[DFT (r2SCAN)] Ti8Mo2Rh (space group C2/m): E_form = -0.20 eV per atom
[DFT (r2SCAN)] ZnLiSb (space group #216): mass density = 5.05 g/cm3, cohesion energy = 2.31 eV per atom; vs expt.: ZnLiSb (GaGeLi type, P63mc): density = 5.222 g/cm³
[r2SCAN+D4] Tm2Te5 (space group #63) (remark: 4f moments left out): net spin moment = 0.00 μ_B/atom
[DFT (r2SCAN)] In2PdBaSi (space group #107): rigidity modulus = 31 GPa, elastic modulus (E) = 79 GPa
[r2SCAN+rVV10] HfSc2N3 (space group #164): compression modulus = 237 GPa
[an optimally tuned hybrid with spin-orbit coupling] Sr8Cr7O32S (space group #1): theoretical bandgap energy = 5.83 eV
[DFT (r2SCAN)] PtTe2 (space group #164): E_form = -0.43 eV per atom; vs expt.: formation enthalpy = -14 kcal/mol (298 K)
[r2SCAN+rVV10] Gd2Os (space group I4/mmm): E_form = -0.13 eV per atom
[r2SCAN+rVV10] CuBiOTe (space group #129): mass density = 8.99 g/cm3, formation energy with respect to competing phases = 23 meV/atom, cohesion energy = 3.65 eV per atom
[DFT (r2SCAN)] Lu2Ag2Sn (space group P4/mbm), (210) surface: work function = 4.01 eV
[DFT (r2SCAN)] Pb3O4 (space group P42/mbc), (100) surface: surface formation energy = 0.32 J/m²
[RPA, on RPBE's structures] Sm3Ir4Si4 (space group Immm), (001) surface: adsorption energy of CO in the random phase approximation = -1.89 eV
[DFT (r2SCAN)] Hf24Si15Sb (space group #44), (011) surface plane: surface formation energy = 2.06 J/m²
[RPBE] Rh2CuO4 (space group #141), (101) surface plane (remark: on (101), next to Rh): dissociation barrier of adsorbed H2 (RPBE) = 0.25 eV, H2 dissociation TS energy (RPBE) = -0.40 eV, RPBE dissociative adsorption energy of H2 (adjacent fragments) = -0.54 eV
[DFT (r2SCAN)] Al10ZnO16 (space group #160): atomic volume = 9.3 A^3/atom
[r2SCAN+rVV10] CdRh2Lu3 (space group #123), (110) surface plane: surface formation energy = 1.54 J/m²